r2SCAN+rVV10 with HSE06 band edges run on P21/c SrNb2O6(010) on I-42d CuGaSe2(110) finished: valence-band offset (SrNb2O6 minus CuGaSe2) = -2.97 eV, conduction-band offset (SrNb2O6 minus CuGaSe2) = 0.174 eV